DFT results

crystal & system & theory & remark & vertical level above valence band of amorphous ZrO2 (charge -2 to -1) [eV] & relaxation energy after the vertical transition (charge -2 to -1) [eV] & mass-weighted displacement ΔQ between the charge states (-1/-2) [amu^½ Å] \\
\hline
V_O defect in the interface region of a-ZrO$_{2}$ on a-Al$_{2}$O$_{3}$ & 0.1 Å into the amorphous Al2O3 from interface 1, at a site bonded to 1 Al + 2 Zr & HSE06 & one site in one model; one charge is only metastable; the glass itself may hold the carrier; this method missed its lab check; includes rebonding & 4.34 & 0.75 & 2.8 \\